Calculations on Ba2TiO3(TeO3) in R3, No. 146 with r2SCAN shifted to the HSE06 gap yield a refractive index at 589 nm (across c) of 2.29 and a refractive index at 589 nm (along c) of 2.15.

With r2SCAN+rVV10 shifted to the HSE06 gap, we obtain for Tl2HgAuCl6 in C2/m, No. 12 a refractive index at 589 nm (along b) of 1.55, a refractive index at 589 nm (at 57° from c) of 2.07 and a refractive index at 589 nm (at 28° from a) of 2.20.